First-principles data

tetragonal V4MnFe3 [P4/mmm, tetragonal] by r2SCAN meta-GGA => total magnetic moment per atom 0.3 Bohr magnetons per atom
monoclinic CeTiO3Br [C2/m, monoclinic] by r²SCAN+U => CBM effective mass 11.00 m0
monoclinic BiAuOS [P21, monoclinic] by r2SCAN meta-GGA => hole mass mh at 16 degrees from [10−1] 0.59 m0, b-axis hole mass mh,b 0.82 m0, hole mass mh at 18 degrees from [101] 2.5 m0
monoclinic Rh3As2 [P21/m, monoclinic] by r2SCAN meta-GGA => optical reflectivity R at 450 nm 52 %, optical reflectivity R at 550 nm 52 %, optical reflectivity R at 633 nm 53 %, optical reflectivity R at 650 nm 52 %
LaTi2Fe9 [R-3m] by r2SCAN meta-GGA => magnetization 1.22 T, spin polarisation P(EF) -45 %
orthorhombic SmYbS3 [Cmcm, orthorhombic] by r²SCAN shifted to the HSE06 gap => static refractive index n(0) 2.88, clamped-ion dielectric permittivity ε(∞) 8.30, 589 nm refractive index 2.24, optical birefringence (λ → ∞) 0.135, birefringence at 589 nm 1.167, photon energy at which the direct absorption coefficient reaches 1 μm⁻¹ 1.76 eV
orthorhombic SrSc2Te4 [Cmcm, orthorhombic] by r²SCAN with spin–orbit coupling => magnitude of the valence-band spin splitting 0.00 meV, k-linear spin-splitting coefficient of the valence band 0.00 eV Å, SOC-induced conduction-band spin splitting 0.00 meV, conduction-band spin-splitting constant α 0.00 eV Å
Li2SrPbCl6 [R3] by r²SCAN shifted to the HSE06 gap with spin–orbit coupling => static refractive index n(0) 1.87, clamped-ion dielectric permittivity ε(∞) 3.48, 589 nm refractive index 1.91, optical birefringence (λ → ∞) 0.038, birefringence at 589 nm 0.043, Abbe number 25
tetragonal Mg4Pd5In [P4/mmm, tetragonal] by r2SCAN meta-GGA => optical reflectivity R at 450 nm 47 %, optical reflectivity R at 550 nm 59 %, optical reflectivity R at 633 nm 71 %, optical reflectivity R at 650 nm 73 %
monoclinic CsK2PdF6 [P21/c, monoclinic] by r2SCAN meta-GGA => enthalpy of formation -2.4 eV per atom
orthorhombic Au2Cl3 [Fdd2, orthorhombic] by r²SCAN+rVV10 => total magnetic moment per atom 0.0 Bohr magnetons per atom
hexagonal HfRh6Si4 [P-6m2, hexagonal] by r2SCAN meta-GGA => G 95.2 GPa, elastic modulus (E) 252 GPa, Poisson's ratio ν 0.32, ρ 9.79 g/cm³, K 238 GPa, universal anisotropy factor AU 0.25